DFT results

At the r2SCAN meta-GGA level, a Mg_Pt center (next to 3 Pt and 3 Te) in Pt₂Te₃ (C2/m) (1 in 12) (remark: doubtful: it includes the strain energy of another functional's geometry) shows a substitution energy of 0.39 eV.
At the MEAM (force field) level, NiV (P4/nmm) shows an elastic constant C44 of 105.9 GPa and a Poisson's ratio (Hill average) of 0.331.
According to DFT (PBEsol), Cl₄Cs₂I₂Mo (I4/mmm) has a density of states within about 0.4 eV of the Fermi level of 0.418 states/eV per atom, a spin polarisation near the Fermi level of 99.23 % and a largest spin moment on one atom of 1.439 μB.
At the r2SCAN meta-GGA level, PbS₂Sn (P3̄m1) shows a formation energy of -0.55 eV per atom.
According to DFT (PBEsol), the (001) face of LiO₆Si₂Ti clinopyroxene (C2/c) (9.9 Å film) has a net magnetic moment of 0.00 μB per atom.
At the optPBE-vdW level, the (101) surface of NbSn2 (I4/mcm) (10.8 Å film) shows a work function of 4.44 eV.
According to MACE-MPA-0 (machine-learned potential), CuGe₂LaNi (P4/nmm) has a lowest optical phonon at the zone centre (negative if imaginary) of 61.99 cm⁻¹.
According to DFT-LDA, Te substituting for S (site 6 of 7) in Ag4CdGe2S7 (Cc) (1 in 14) (remark: doubtful: it includes the strain energy of another functional's geometry) has a substitution energy of 0.75 eV.
According to DFT-LDA, a Va_S× center (site 7 of 7) in Bi₂Pb₃S₆ (P1̄) (44-atom cell, from the pure elements) (remark: doubtful: it includes the strain energy of another functional's geometry) has a formation energy of 2.10 eV.
According to r2SCAN+SOC, a Sᵢ× center in BrHK₂S (P2₁/m) (40-atom cell, from the pure elements) (remark: doubtful: it includes the strain energy of another functional's geometry) has a formation energy of 0.71 eV.
At the HSE06 hybrid DFT level, the (110) face of Al₃Ga₂O₈ (C2/m) (14.5 Å film) shows a calculated band gap of 0.00 eV.
At the r2SCAN meta-GGA level, the (001) surface of CoPt (P4/nmm) (7.2 Å film) shows a work function of 5.49 eV.